{"formula": "Rh2NiGa", "sg": "P4/mmm", "xc": "r²SCAN", "worst-axis resistivity scaling figure of merit ρ0 × λ [×10⁻¹⁶ Ω m²]": 14.6, "spin polarisation of the current [%]": 5}